DFT results

Pb3Ga2O6 (space group I4/mmm) | r²SCANh | calculated energy band gap 2.48 eV
Cu<sub>2</sub>IrZn<sub>3</sub>Zr<sub>3</sub> (space group P-62m) | DFT-HSE06 | calculated energy band gap 0.00 eV
Y3Au3Ag3Al2Ga (space group Imm2), +2.4% uniaxial strain along [001] | DFT-r2SCAN | calculated energy band gap 0.00 eV
CGe<sub>3</sub> (space group P3m1), under biaxial strain of -1.6% in the (10-10) plane | DFT (LDA) | calculated energy band gap 0.00 eV
Ba<sub>4</sub>BrI<sub>4</sub>P (space group C2/m), under biaxial strain of +1.6% in the (100) plane | DFT-HSE06 | calculated energy band gap 2.45 eV
LaY2NC2 (space group P-3m1), +2% biaxial strain in the (0001) plane | DFT-HSE06 | calculated energy band gap 0.00 eV
Li2CdIn (space group F-43m) | rSCAN | calculated energy band gap 0.00 eV
Pt3SSe2Te3 (space group P3m1), +1% uniaxial strain along [1-100] | HSE06+D3(BJ) | calculated energy band gap 0.00 eV